First-principles data

Formula & Symmetry & System & Theory & Remark & Result \\
\hline
hydroxylated w-ZnO(0001) with a bridging OH coverage of 5.6 nm⁻² & - & surface O atom (bonded to H and 2 Zn; accepting an H bond from O; 0.2 Å above the adsorbate-free surface's top heavy atom) beside the adsorbed product of the step O-H* + GaEt3 → O-GaEt2* + C2H6, coverage 0.92 per nm² & r²SCAN ΔSCF on r²SCAN+rVV10 geometries & its lab check passed, but had no case like this; the slab has an unscreened polarization field; the product may have lower forms & O 1s XPS shift due to final-state effects, measured from the substrate's own peak 1.01 eV \\
polar orthorhombic ZrO$_{2}$ with Sn substituting for 25% of the cations & - & stress-free, one quasi-random Zr24Sn8O64 cell & r²SCAN & not checked against measurements & direction-averaged optical permittivity 4.80 \\
gas-phase dissociative electron attachment e⁻ + CuCp(NH3) → Cu(NH3) + Cp⁻ & - & - & ωB97M-V//ωB97X-D3(BJ) & not checked against measurements & thermodynamic threshold (T = 0 K) 1.49 eV \\
iridium & Fm$\bar{3}$m, cubic & N atoms randomly occupying interstitial sites, 12.0 per 100 lattice sites & r²SCAN on PBEsol geometries & - & approximate percentage of the projected density of states at E$_{F}$ on Ir atoms 99 %; approximate percentage of the projected density of states at E$_{F}$ on N atoms 1 % \\
reaction Co(EtCp)2(g) + 3 AlH(CH3)2(g) → CoAl(s) + 2 Al(CH3)3(g) + 7/2 CH2CHCCH(g) + 7/2 H2(g) & - & - & ωB97M(2) with measured sublimation enthalpies and rev-vdW-DF2's formation energy of the solid & the same calculation in ωB97M-V missed its lab check & Δ$_{r}$H(298 K) 7.87 eV \\
reaction cyclo[CH(SiI2)CHCHCHCH]* → cyclo[CH(SiI)CHCHCHCH]* + I* on Si-terminated hexagonal MoSi2(10-11) & - & - & optB88-vdW//rev-vdW-DF2 & not checked against measurements; the surface itself rearranges & ΔE$_{rxn}$ (species adsorbed separately) -1.01 eV \\
FeSi-type RuSi & P213 & interstitial C & r²SCAN with HSE06 band edges & a lower state may be missing; a further charge may be stable; this method missed its lab check & highest stable defect charge state 2 e; lowest stable charge state q 0.00 e \\
PH$_{3}$/Rh(211) & - & - & optB88-vdW//rev-vdW-DF2 & the same calculation in rev-vdW-DF2 missed its lab check on binding energies & Gibbs free energy change on adsorption (harmonic) at 200 °C and 10 Pa -0.57 eV; Gibbs free energy change on adsorption (harmonic) at 300 °C and 10 Pa -0.35 eV; Gibbs free energy change on adsorption (harmonic) at 400 °C and 10 Pa -0.13 eV \\
substrate-free ZrO$_{2}$ film with a thickness of 8 cation layers, cut parallel to the (011) plane of the polar Pca21 crystal & - & polar axis c, 1×2 cell, with 3 × (OH⁻ added on the positive face and H⁺ added on the negative face) per 76 Å² cell & r²SCAN+rVV10 & not checked against measurements; it may have no barrier to the lower form; only metastable & avg. cation Bader charge, cation layer no. 1 from positive polar face 2.62 e; avg. cation Bader charge, cation layer no. 2 from positive polar face 2.68 e; avg. cation Bader charge, cation layer no. 3 from positive polar face 2.68 e; avg. cation Bader charge, cation layer no. 4 from positive polar face 2.68 e; avg. cation Bader charge, cation layer no. 5 from positive polar face 2.68 e; avg. cation Bader charge, cation layer no. 6 from positive polar face 2.67 e \\
adsorbed Al(C$_{2}$H$_{5}$)$_{3}$F on Al/Ir-terminated IrAl(110) & - & - & rev-vdW-DF2 & a bond is so stretched that an adsorbate may be little more than its pieces & longest carbon-carbon bond length in the adsorbate 1.54 Å; largest Al-C bond length inside the adsorbate 2.41 Å; Al–F bond distance in the adsorbate 1.86 Å \\
CF$_{2}$ on the AlN(0001) surface with 3/4 ML NH$_{2}$ and 1/4 ML NH$_{3}$ on the top Al atoms & - & coverage 1.00 per nm², intact & r²SCAN+rVV10 & not checked against measurements; the slab has an unscreened polarization field; at best metastable, as a reacted form is lower in r2SCAN+rVV10 & ΔE$_{ads}$ (negative means binding) -0.30 eV \\
gaseous MgBr(NH2) & - & name: amidobromomagnesium & CCSD(T)//ωB97X-D3(BJ) & not checked against measurements & first vertical ionization energy 9.21 eV; IP_ad 8.93 eV; vertical electron affinity (VEA) 0.23 eV; adiabatic electron affinity EA_ad 0.70 eV; VDE (anion) 1.41 eV \\
Pca2₁ Hf$_{0.5}$Zr$_{0.5}$O$_{2}$ & - & (001) film at -3% biaxial strain, one quasi-random Hf16Zr16O64 cell, single domain, axis 1 the long one and 3 along the polarization as counted from fluorite & r²SCAN+rVV10 & - & elastic constant C33 without internal-strain relaxation 460 GPa \\
isolated neutral Al–Ag atom pair & - & lowest electronic state found, spin-unrestricted & scalar-relativistic Hartree-Fock & unlike r2SCAN's & number of unpaired electrons (n$_{α}$ − n$_{β}$) at r = 0.5 Å 2; number of unpaired electrons (n$_{α}$ − n$_{β}$) at r = 0.7 Å 2; number of unpaired electrons (n$_{α}$ − n$_{β}$) at r = 1.5 Å 2; number of unpaired electrons (n$_{α}$ − n$_{β}$) at r = 1.6 Å 2; number of unpaired electrons (n$_{α}$ − n$_{β}$) at r = 1.8 Å 2 \\
the gas-phase reaction cyclo[CH2CH2CH2CH2CH2CH2CHCH] → cyclo[CH2CH2CH2CH2CHCHCHCH] + H2 & - & - & PBE0-D3(BJ) & - & imaginary frequency of the transition state (magnitude) 924 cm^-1; TS C···H distance (bond cleavage) 1.691 Å; d$_{TS}$(H–H) of the forming bond 0.888 Å \\
aqueous cleavage of the Si-Si bond of SiH(OH)-SiH2 in the ring SiH(OH)(SiH2)4 (a cluster model of amorphous silicon) by water & - & 3 further explicit waters, in pure water, direct path with no adduct & r²SCAN-D4/SMD//B3LYP-D4 & this method missed its lab check; the change with temperature is unreliable & log10 of the per-bond transition state theory rate in s⁻¹ at 80 °C in pure H2O -0.9; log10 of the per-bond transition state theory rate in s⁻¹ at 160 °C in pure H2O 0.0 \\